Q: What does r²SCAN give for Sr2CuSeO6 [I4/m]?
A: The largest spin moment on one atom is 0.639 μB.

Q: What does HLE17 give for spinel Mg2GeO4 (P = 2.5 GPa)?
A: The mean electron effective mass is 0.38 m_e.

Task: estimate the HSE06 result for NaIBr [Cm] (remark: doubtful: it includes the strain energy of another functional's geometry).
Answer: formation energy -1.04 eV/atom

Q: What does r²SCAN give for orthorhombic Mn2CuSrF8 [Cmmm] (remark: doubtful)?
A: The largest spin moment on one atom is 4.539 μB.

Q: What does evGW0@r²SCAN give for rhombohedral CaRb2Se2O8 [R-3m] (lattice fixed to that of Rb2PbSe2O8)?
A: The calculated band gap is 7.61 eV.

Task: estimate the AM05 result for rhombohedral Al8Y3Ca [R3m] (-2% (0001) biaxial strain).
Answer: density of states within about 0.4 eV of the Fermi level 0.540 states/eV per atom

Q: What does rVV10 give for monoclinic VLiBr4 [P2/m] (magnetic moments in a 120° spiral) (remark: doubtful)?
A: The energy relative to the parallel start is 25.64 meV per V atom.

Q: What does PBEsol give for trigonal Ta3NaCs2O9 [P-3m1]?
A: The formation energy is -2.57 eV/atom.

Q: What does SevenNet-l3i5 (machine-learned potential) give for cubic Ni3Si [Fm-3m]?
A: The volume is 10.8 Å³/atom.

Q: What does r²SCAN+rVV10 give for hexagonal FeGaCu2O4 [P-6m2]?
A: The largest spin moment on one atom is 4.039 μB.

Q: What does r²SCAN+D3(BJ) give for C12H16Cl2AuN4O2 [P-1] (+1.6% biaxial strain in the (001) plane)?
A: The lattice constant a is 3.858 Å, the lattice constant b is 8.044 Å, the lattice constant c is 12.31 Å, the density is 2.270 g/cm³, the mean distance to the nearest neighbour is 1.243 Å and the shortest distance from Cl to its first shell of neighbours is 2.519 Å.

Task: estimate the HISS result for hexagonal YI3 [P63/m] (lattice fixed to that of NpI3).
Answer: calculated band gap 3.39 eV

Q: What does BLYP give for tetragonal PtCoLaSi2 [P4/nmm] (lattice fixed to that of LaIrPtSi2)?
A: The density of states within about 0.2 eV of the Fermi level is 0.556 states/eV per atom, the spin polarisation near the Fermi level is 11.17 % and the largest spin moment on one atom is 0.513 μB.

Q: What does rev-vdW-DF2 give for trigonal Zr3SSe3Te2 [P3m1] (+2.4% (0001) biaxial strain)?
A: The volume is 27.5 Å³/atom.

Task: estimate the r²SCAN+D3(BJ) result for Bi4Ge3O12 [I4/mmm] (+3% uniaxial strain along [110]).
Answer: mean transverse strain -1.010 %

Task: estimate the LDA (VWN) result for tetragonal Fe2USi2 [I4/mmm] (+0.75% (001) biaxial strain).
Answer: net magnetic moment 0.00 μB/atom